First-principles data

The (100) surface of TiCoSi (Pnma) (12.2 Å film) was studied in DFT (PBE), where its density of states within about 0.2 eV of the Fermi energy equals 0.951 states/eV per atom.
Within DFT (PBEsol), Na$_{Sr}$ in SrAg$_{2}$AlSb (I4mm, tetragonal) (1 in 5) (remark: doubtful: it includes the strain energy of another functional's geometry) is found to have a substitution energy of 2.02 eV.
Within DFT (PBE), Sn substituting for As (site 5 of 5) in Ga3Al3PAs5 (P3m1) (6.67% Sn) (remark: doubtful: the moment doesn't fit the electron count, so bands are partly filled on this k-mesh) is found to have a calculated occupied-unoccupied gap of 0.000 eV.
ordered Ga$_{0.8}$Al$_{0.2}$As (I-4, tetragonal) was studied in DFT (PBE), where its atomic volume equals 23.9 Å³ per atom.
The (001) surface of Fe2Ni3 (Immm) (12.6 Å film) was studied in DFT-LDA, where its density of states within about 0.2 eV of the Fermi energy equals 1.004 states/eV per atom, its spin polarization near the Fermi level equals -68.66 % and its maximum atom-resolved spin moment equals 2.680 μ_B.
Within DFT (PBEsol), the (001) face of rocksalt RbF (17.2 Å film) is found to have an ionisation energy of 5.75 eV.
Within rVV10, a nanosheet of ordered Ge$_{0.5}$Si$_{0.5}$CrTe$_{3}$ (R3, rhombohedral) (2 layers) is found to have a calculated bandgap of 0.43 eV.
Within PET-OMat-S (machine-learned potential), Vac$_{N}^{×}$ (site 1 of 8) in ordered Ge$_{0.5}$Si$_{2.5}$N$_{4}$ (Pm, monoclinic) (28-atom cell, from the pure elements) is found to have a ΔE$_{f}$ of 4.57 eV.
Within r2SCAN meta-GGA, a slab cut parallel to the (100) plane of FeCo$_{2}$Ni$_{2}$ (about 11 Å thick (on the ordered crystal's own axes), with Cu for the outermost Co) is found to have a density of states within about 0.2 eV of the Fermi energy of 0.807 states/eV per atom, a spin polarization near the Fermi level of -64.77 % and a maximum atom-resolved spin moment of 2.980 μ_B.
Vac$_{As}^{×}$ (site 6 of 7) in GaAl$_{6}$As$_{7}$ (Cm, monoclinic) (42-atom cell) was studied in DFT (PBE), where its mean outward NN displacement Δr around the defect equals -0.276 Å and its maximum host-atom displacement equals 0.456 Å.
Within DFT (PBE), ordered InAl$_{1.5}$Ga$_{1.5}$NAs$_{3}$ (C2, monoclinic) is found to have a formation enthalpy of -0.30 eV/atom.
Within DFT (PBEsol), LiBiO$_{3}$ (R-3c, rhombohedral) is found to have a unit-cell edge length a of 5.405 Å, a cell parameter along the c axis of 14.22 Å, a ρ$_{calc}$ of 7.309 g cm⁻³, an average nearest-neighbor distance ⟨d$_{NN}$⟩ of 1.952 Å and a min. internuclear distance of 1.912 Å.
A slab cut parallel to the (0001) plane of Ni (about 10 Å thick, with Co for the outermost Ni) was studied in DFT-LDA, where its calculated bandgap equals 0.00 eV.
Within PBE+D3(BJ), V$_{2}$PAsS$_{6}$ (Cm, monoclinic) is found to have an atomic volume of 19.3 Å³ per atom.
Within DFT (PBE), the (10-10) face of ordered Mg$_{0.5}$Zn$_{0.5}$O (R-3m, rhombohedral) (3.5 Å film) is found to have an ionisation energy of 5.48 eV.
β-InSe was studied in DFT-LDA (remark: doubtful: it includes the strain energy of another functional's geometry), where its formation enthalpy equals -0.47 eV/atom. When InSe (phase not stated) is measured, the formation enthalpy is -118 kJ/mol, or -0.6115 eV/atom (powder, 298.15 K, uncertainty 13 kJ/mol, auxiliary data not documented, oxygen combustion calorimetry).
Within DFT (PBEsol), the (110) face of MoCrAl (I4mm, tetragonal) (8.7 Å film) (remark: doubtful) is found to have a workfunction of 4.88 eV.
ordered PbTe$_{0.5}$Se$_{0.5}$ (Cm, monoclinic) was studied in r2SCAN meta-GGA, where its atomic volume equals 33.4 Å³ per atom.
GaBNAs (P-6m2) was studied in PBE+D3(BJ), where its unit-cell edge length a equals 3.294 Å, its cell parameter along the c axis equals 6.770 Å, its ρ$_{calc}$ equals 4.423 g cm⁻³, its average nearest-neighbor distance ⟨d$_{NN}$⟩ equals 1.902 Å and its mean bond length at the Ga site for 3-fold coordination equals 1.902 Å.
Nb$_{Hf}$ in HfZrGeTiO$_{8}$ (I-4, tetragonal) (1 in 4) was studied in AM05, where its total spin moment m$_{s}$ of the cell equals 1 μ_B and its maximum atom-resolved spin moment equals 0.727 μ_B.
Within DFT (PBEsol), Si$_{Hf}$ (site 2 of 2) in ordered Hf$_{0.75}$Zr$_{0.25}$O$_{2}$ (Pmm2, orthorhombic) (1 in 6) is found to have a unit-cell edge length a of 3.500 Å, a cell parameter along the b axis of 7.158 Å, a cell parameter along the c axis of 5.189 Å, an avg. dopant–NN distance (4 neighbors) of 1.688 Å and a relative change in volume per atom of -0.997 %.
Within DFT (PBEsol), the (001) face of NbPS (Immm, orthorhombic) (17.9 Å film) is found to have a density of states within about 0.2 eV of the Fermi energy of 0.429 states/eV per atom.
Within DFT (PBE), ScGa$_{3}$O$_{6}$ (R3, rhombohedral) is found to have a single-crystal elastic constant C44 of 69.06 GPa, a max. Γ phonon freq. (computed cell) of 634.9 cm-1, a Voigt-Reuss-Hill Poisson ratio ν$_{VRH}$ of 0.315, an aggregate compressional wave velocity V$_{P}$ of 7.265 km s⁻¹, a v$_{t}$ (polycrystal) of 3.773 km s⁻¹ and a Debye temperature from elastic constants of 572.7 K.
The (11-20) surface of Ge5Si (P3m1) (6.1 Å film, hydrogen-capped) was studied in DFT (PBE), where its CBM depth below vacuum equals 3.40 eV.
Ge substituting for In in Zn3InGaO6 (R3m) (1 in 4) was studied in vdW-DF-cx (remark: doubtful: it includes the strain energy of another functional's geometry), where its substitution energy equals 1.13 eV.
Within DFT (PBE), TlBiF$_{4}$ (P2$_{1}$, monoclinic) is found to have a calculated widest gap in the density of states around E$_{F}$ of 3.729 eV and a calculated occupied-unoccupied gap of 3.729 eV.
Within DFT (PBE), the (100) face of ordered Hf$_{0.5}$Ti$_{0.5}$O$_{2}$ (C2, monoclinic) (9.7 Å film) (remark: doubtful: it includes the strain energy of another functional's geometry) is found to have a surface formation energy of 0.94 J/m^2.
Within DFT (PBE), Zn6S4SeTe (P3m1) is found to have a calculated occupied-unoccupied gap of 0.476 eV.
ordered Al$_{0.125}$In$_{0.125}$Ga$_{0.75}$P$_{0.25}$As$_{0.75}$ (Cm, monoclinic) was studied in PET-OMat-S (machine-learned potential), where its Voigt–Reuss–Hill shear modulus equals 37.36 GPa, its E$_{VRH}$ equals 93.10 GPa, its max. Γ phonon freq. (computed cell) equals 376.0 cm-1 and its ΔH$_{mix}$ relative to InGa$_{3}$PAs$_{3}$ (Pm) and AlGa$_{3}$PAs$_{3}$ (Pm) equals 1.810 meV atom⁻¹.
BaSrTiZrO6 (Pmmm) was studied in DFT (PBEsol) (remark: doubtful: the cell and its end members may not have kept one structure), where its ΔH$_{mix}$ relative to Ba$_{2}$TiZrO$_{6}$ (P4/mmm) and Sr$_{2}$TiZrO$_{6}$ (P4/mmm) equals 2.561 meV atom⁻¹.
Within DFT-LDA, NbMo$_{2}$WTe$_{8}$ (Pm, monoclinic) (remark: doubtful: it includes the strain energy of another functional's geometry) is found to have a ΔH$_{mix}$ relative to NbW$_{3}$Te$_{8}$ (Pm) and NbMo$_{3}$Te$_{8}$ (Pm) of -0.500 meV atom⁻¹.
A nanosheet of ordered Hf$_{0.8}$Zr$_{0.2}$Se$_{2}$ (C2/m, monoclinic) (2 layers) was studied in r2SCAN+D3(BJ), where its average nearest-neighbor distance ⟨d$_{NN}$⟩ equals 2.665 Å, its vertical distance between the top and bottom atoms equals 9.340 Å and its mean spacing of neighbouring layers equals 6.220 Å.